- monoclinic RbFeP2O7 (P21/c): r2SCAN+U mean combined spin moment of each Fe atom and the polarization it induces 5 μ_B
- orthorhombic Sc3IrO7 (C2221): r²SCAN mean combined spin moment of each Ir atom and the polarization it induces 1.9 μ_B
- hexagonal Co3Ge (P63/mmc): r²SCAN mean combined spin moment of each Co atom and the polarization it induces 1.45 μ_B
- monoclinic CrP3O9 (P21/c): r2SCAN+U mean combined spin moment of each Cr atom and the polarization it induces 3 μ_B
- rhombohedral AuCrS2 (R3m): r²SCAN mean combined spin moment of each Cr atom and the polarization it induces 3 μ_B
- rhombohedral Cs2MnSn3O8 (R3m): r2SCAN+U mean combined spin moment of each Mn atom and the polarization it induces 5 μ_B
- quadruple perovskite CeCu3Mn4O12: r²SCAN mean combined spin moment of each Mn atom and the polarization it induces 2.74 μ_B
- alpha-NiS (P63/mmc): r²SCAN mean combined spin moment of each Ni atom and the polarization it induces 1.44 μ_B
- rhombohedral CaIr(BO3)2 (R-3): r²SCAN mean combined spin moment of each Ir atom and the polarization it induces 1 μ_B
- hexagonal HfVInC (P63mc): r²SCAN mean combined spin moment of each V atom and the polarization it induces 0.73 μ_B
- tetragonal Mg14NiVO16 (P4/mmm): r²SCAN mean combined spin moment of each Ni atom and the polarization it induces 1.93 μ_B, mean combined spin moment of each V atom and the polarization it induces 2.96 μ_B
- tetragonal Fr2CrI4 (I4/mmm): r²SCAN mean combined spin moment of each Cr atom and the polarization it induces 4 μ_B
- Rb3Cu2Cl7 (Ccce): r2SCAN+U+rVV10 mean combined spin moment of each Cu atom and the polarization it induces 1 μ_B
- MnFeTi2O6 (P1): r2SCAN+U mean combined spin moment of each Mn atom and the polarization it induces 5 μ_B, mean combined spin moment of each Fe atom and the polarization it induces 4 μ_B
- orthorhombic LiVO(AsO4) (Pnma): r2SCAN+U mean combined spin moment of each V atom and the polarization it induces 1 μ_B
- monoclinic Sr2VF6 (P21/c): r2SCAN+U mean combined spin moment of each V atom and the polarization it induces 3 μ_B
- triclinic Ag2MoCl6 (P-1): r2SCAN+U+rVV10 mean combined spin moment of each Mo atom and the polarization it induces 2 μ_B
- monoclinic VSb2F8 (C2/c): r2SCAN+U mean combined spin moment of each V atom and the polarization it induces 3 μ_B
- Mn2Ta2O7 (C2/m): r2SCAN+U mean combined spin moment of each Mn atom and the polarization it induces 5 μ_B
- orthorhombic Tl2CdFeF6 (Immm): r2SCAN+U mean combined spin moment of each Fe atom and the polarization it induces 4 μ_B
- monoclinic MnH2Se2O8 (P21/c): r2SCAN+U mean combined spin moment of each Mn atom and the polarization it induces 5 μ_B
- monoclinic Mg2MnSbO6 (P21/m): r2SCAN+U mean combined spin moment of each Mn atom and the polarization it induces 4 μ_B
- tetragonal Ti2Fe2Ir2InGa (P-4m2): r²SCAN mean combined spin moment of each Fe atom and the polarization it induces 2.26 μ_B
- hexagonal V2CSe (P63/mmc): r²SCAN (remark: With all its spins parallel, the crystal lies 3.1 meV per spin above this order in r2SCAN, which is far less than in the model. So its spins don't follow the model, and none of these values can be relied on) mean combined spin moment of each V atom and the polarization it induces 0.53 μ_B
- rhombohedral CsMoCl6 (R3m): r2SCAN+U+rVV10 mean combined spin moment of each Mo atom and the polarization it induces 1 μ_B
- monoclinic K2WBr4F2 (C2/m): r2SCAN+U+rVV10 mean combined spin moment of each W atom and the polarization it induces 2 μ_B
- Ba2CoN2 (I4/mmm): r²SCAN mean combined spin moment of each Co atom and the polarization it induces 3 μ_B
- FeCuAl2 (P4/mmm): r²SCAN (remark: With all its spins parallel, the crystal lies 88 meV per spin above this order in r2SCAN, which is far less than in the model. So its spins don't follow the model, and none of these values can be relied on) mean combined spin moment of each Fe atom and the polarization it induces 1 μ_B
- Co2GaAl (P4/mmm): r²SCAN mean combined spin moment of each Co atom and the polarization it induces 0.49 μ_B
- rhombohedral CuHPO4 (R-3): r2SCAN+U mean combined spin moment of each Cu atom and the polarization it induces 1 μ_B
- orthorhombic CaMnSnO4 (Imma): r2SCAN+U mean combined spin moment of each Mn atom and the polarization it induces 5 μ_B
- tetragonal Ca2PdF6 (P42/mnm): r²SCAN mean combined spin moment of each Pd atom and the polarization it induces 2 μ_B